{"compound": "orthorhombic tantala", "space_group": "Cmmm", "method": "LDA", "remark": "doubtful", "me* [m0]": 0.38}
{"compound": "monoclinic Ge4Se3Te", "space_group": "Pm", "method": "LDA", "me* [m0]": 0.22}
{"compound": "tetragonal CaMnO2", "space_group": "I41/amd", "method": "LDA", "me* [m0]": 0.96}
{"compound": "monoclinic Mg5O6Zn", "space_group": "C2/m", "system": "-3.6% strain applied along the [100] axis", "method": "GGA-PBEsol", "me* [m0]": 0.33}
{"compound": "trigonal PtS4Sn", "space_group": "P3m1", "system": "biaxial ε∥ = +1.6%, (0001) plane", "method": "WC", "me* [m0]": 0.54}
{"compound": "tetragonal CaMgS2", "space_group": "P4/mmm", "method": "revTPSS", "me* [m0]": 0.34}
{"compound": "spinel MgO4Rh2", "system": "-3% strain applied along the [001] axis", "method": "GGA-PBEsol", "remark": "doubtful", "me* [m0]": 0.56}
{"compound": "trigonal BiClCuSb", "space_group": "P3m1", "system": "2 GPa", "method": "GLLB-SC", "remark": "doubtful", "me* [m0]": 0.47}
{"compound": "triclinic GeN4OSeSi3", "space_group": "P1", "system": "biaxial ε∥ = -1.5%, (100) plane", "method": "GGA-PBE", "me* [m0]": 0.71}
{"compound": "rhombohedral CdTe2Zn", "space_group": "R3m", "system": "under biaxial strain of -3.6% in the (0001) plane, other dimensions fixed", "method": "GGA-PBE", "me* [m0]": 0.07}
{"compound": "triclinic GeInO7ScSi", "space_group": "P1", "system": "biaxial ε∥ = +2.4%, (001) plane", "method": "r2SCAN+D3(BJ)-ATM", "me* [m0]": 0.44}
{"compound": "spinel CdSe4Y2", "space_group": "Fd-3m", "system": "+0.75% shear, axes [110] and [001]", "method": "r²SCAN", "me* [m0]": 0.20}
{"compound": "orthorhombic HfO8Ti3", "space_group": "Cmmm", "system": "biaxial ε∥ = -3%, (100) plane", "method": "GLLB-SC", "me* [m0]": 0.95}
{"compound": "hexagonal C2SiTi", "space_group": "P63mc", "method": "rSCAN", "me* [m0]": 0.38}
{"compound": "MgZn7O8", "space_group": "Cm", "method": "GGA-PBEsol", "me* [m0]": 0.17}
{"compound": "orthorhombic lanthanum gallate", "space_group": "Imma", "method": "PBE+D3", "me* [m0]": 0.39}
{"compound": "monoclinic Cd2MgSe4Zn", "space_group": "Cm", "method": "vdW-DF-C09", "me* [m0]": 0.10}
{"compound": "HfSnGe2O8", "space_group": "I-4", "method": "GGA-PBEsol", "me* [m0]": 0.28}
{"compound": "Mg2Cd4Se3Te3", "space_group": "P3m1", "method": "GGA-PBE", "me* [m0]": 0.10}
{"compound": "cubic Ba2BiSe6Ta", "space_group": "Fm-3m", "method": "GGA-PBE", "remark": "doubtful", "me* [m0]": 0.16}
{"compound": "monoclinic Cd3S3Se2Zn2", "space_group": "Cm", "system": "+1.5% strain applied along the [001] axis", "method": "optB88-vdW", "me* [m0]": 0.10}
{"compound": "rhombohedral Mg2S4SeZn3", "space_group": "R3m", "method": "GGA-PBE", "me* [m0]": 0.19}
{"compound": "orthorhombic O8Si3Ti", "space_group": "Fmm2", "system": "lattice fixed to that of GeSi3O8", "method": "r²SCAN", "remark": "doubtful", "me* [m0]": 4.10}
{"compound": "trigonal Br2CaH12O6", "space_group": "P321", "system": "-0.5% strain applied along the [0001] axis", "method": "GGA-PBEsol", "me* [m0]": 0.40}
{"compound": "orthorhombic Al3As2P", "space_group": "Imm2", "method": "GGA-PBE", "remark": "doubtful", "me* [m0]": 0.33}
{"compound": "tetragonal Ba2O6PbZr", "space_group": "P4/mmm", "method": "vdW-DF", "me* [m0]": 0.29}
{"compound": "trigonal C4Si3Zr", "space_group": "P3m1", "method": "GGA-PBEsol", "me* [m0]": 1.30}
{"compound": "SnO2", "space_group": "P6222", "method": "mBJ", "me* [m0]": 0.47, "measured": "SnO2 (P42/mnm): electron mass = 0.3 m_e (density-of-states)"}
{"compound": "h-BN", "space_group": "P63/mmc", "system": "-1.5% biaxial strain in the (0001) plane", "method": "LDA", "me* [m0]": 0.51}
{"compound": "orthorhombic HfO6Sr2Ti", "space_group": "Amm2", "system": "biaxial ε∥ = -0.8%, (010) plane", "method": "GGA-PBE", "me* [m0]": 1.83}
{"compound": "HfSSe", "system": "sheet", "method": "r²SCAN", "me* [m0]": 0.42}
{"compound": "trigonal Mg2STe2Zn", "space_group": "P3m1", "method": "GGA-PBE", "me* [m0]": 0.16}